| Formula | System | Functional | Remark | Result |
|---|---|---|---|---|
| amorphous In-Zn-O with In:Zn = 5:1 | In atom (neighbours O at 2.09, 2.10, 2.20 and 2.25 Å; nearest metal In at 3.17 Å; 2.09 Å from the defect) with the most spin in its sphere at an O vacancy (charge +1; the missing O was bonded to 3 In; nearest metals In at 2.1 Å, In at 2.5 Å, In at 2.6 Å, In at 3.1 Å and In at 3.3 Å) | LAK on r²SCAN geometries | not checked against measurements; a learned potential made the glass; it may ionize in a larger cell; the isotropic part lacks core polarization; this form is never the stable one in HSE06 | ¹¹⁵In hyperfine tensor average (Axx + Ayy + Azz)/3 3705 MHz; ¹¹⁵In hyperfine coupling tensor principal component (smallest in magnitude) 3636 MHz; principal value of A(¹¹⁵In) with the second-largest magnitude 3647 MHz; largest-magnitude principal value of the ¹¹⁵In hyperfine tensor 3830 MHz |
| Hf0.5Zr0.5O2 in the polar orthorhombic Pca2_1 phase | film orientation (101), biaxial strain -2%, alloy model: one Hf16Zr16O64 SQS, domain state: single, tensor axes: 1 = long axis, 3 = P direction from the fluorite reference | LDA | not checked against measurements | piezoelectric stress coefficient e33 -1.95 C m⁻²; piezoelectric stress coefficient e31 -1.14 C m⁻²; piezoelectric stress coefficient e32 -1.88 C m⁻²; piezoelectric stress coefficient e15 -0.17 C m⁻²; piezoelectric stress coefficient e24 0.71 C m⁻² |